r²SCAN+SOC run on HfTiOS (space group #186) finished: electronic density of states near the Fermi level (within about 0.2 eV) = 0.441 states/eV per atom
r2SCAN run on YInW2O8 (space group P-3m1) (remark: doubtful) finished: me* = 1.30 m₀
MS1 run on Pt2AuIn (space group #123) finished: electronic density of states near the Fermi level (within about 0.2 eV) = 0.160 states/eV per atom, mean carrier speed at the Fermi energy = 5.236 10⁵ m/s
PBEsol run on La2Al3Si (space group #25) finished: bulk resistivity at room temperature = 44.1 μΩ·cm
PET-OMAD-S (machine-learned potential) run on PtRh2 (space group #63) (remark: without LO-TO splitting) finished: maximum zone-center phonon frequency (no LO-TO splitting) = 219 cm^-1
r2SCAN run on La2PTe (space group #166) finished: electronic density of states near the Fermi level (within about 0.2 eV) = 0.439 states/eV per atom, mean carrier speed at the Fermi energy = 5.152 10⁵ m/s, Drude plasma energy ħω_p averaged over directions = 3.406 eV, ωp (basal plane) = 3.732 eV, bare c-axis plasma frequency ωp,c = 2.637 eV, bulk resistivity × MFP, directional mean = 23.79 10⁻¹⁶ Ω m²
MS2 run on InAl2NAs2 (space group #119) finished: atomic volume = 19.0 Å³/atom
PBEsol run on CoPtCu (space group #129) finished: total magnetic moment per atom = 0.64 Bohr magnetons per atom